Task: estimate the DD-PBE0 on HSE06 geometries result for the Be_Ga–H_i complex in beta-Ga2O3 (charge +1, spin 1/2, on the Ga site with 4 O at a mean 1.84 Å, about C1 symmetry, nucleus: Ga with 4 O at 1.82 to 1.87 Å, 3.36 Å from the atom with the most spin) (remark: the isotropic part lacks core polarization).
Answer: ⁶⁹Ga isotropic hyperfine coupling -25.3 MHz and b(⁶⁹Ga) (axial hf term, A∥ = a + 2b) 0.44 MHz

Task: estimate the PBEsol on HSE06 geometries result for the Cd_Ga–V_N complex in GaN (charge +1, spin 1/2, about Cs symmetry, nucleus: Ga with 3 N at 1.89 to 1.90 Å, 3.18 Å from the atom with the most spin, mean of 2 alike) (remark: this charge is never the stable one; the isotropic part lacks core polarization).
Answer: ⁶⁹Ga isotropic hyperfine coupling 83.4 MHz and b(⁶⁹Ga) (axial hf term, A∥ = a + 2b) 26.3 MHz